At the HISS level, a Mg_Ga substituent at a Ga dangling-bond site with three N back-bonds near the Si<sub>3</sub>N<sub>4</sub>/polar-Al<sub>0.25</sub>Ga<sub>0.75</sub>N interfaces (0.6 Å from interface 1 on the Al<sub>0.25</sub>Ga<sub>0.75</sub>N side, metal-face Al<sub>0.25</sub>Ga<sub>0.75</sub>N(0001) in contact with Si<sub>3</sub>N<sub>4</sub>) (remark: one site in one model; shallow levels aren't counted; the defect moves or rebonds away from this site) shows a preferred charge state in the p-type limit (Fermi level at the Al<sub>0.25</sub>Ga<sub>0.75</sub>N VBM) of 0.00 e and a lowest-energy charge state with the Fermi level at the Al<sub>0.25</sub>Ga<sub>0.75</sub>N CBM of -2 e.
According to TASK, H_i near the SiO<sub>2</sub>/Al<sub>0.25</sub>Ga<sub>0.75</sub>N interfaces (polar faces of Al<sub>0.25</sub>Ga<sub>0.75</sub>N) (N-face (000-1) Al<sub>0.25</sub>Ga<sub>0.75</sub>N against SiO<sub>2</sub>, interface 2, 4.8 Å into the Al<sub>0.25</sub>Ga<sub>0.75</sub>N, neighbours 1 N (charge +1) or 3 Al (charge -1)) (remark: one site in one model; shallow levels aren't counted) has a preferred charge state in the p-type limit (Fermi level at the Al<sub>0.25</sub>Ga<sub>0.75</sub>N VBM) of 1 e and a lowest-energy charge state with the Fermi level at the Al<sub>0.25</sub>Ga<sub>0.75</sub>N CBM of -1 e.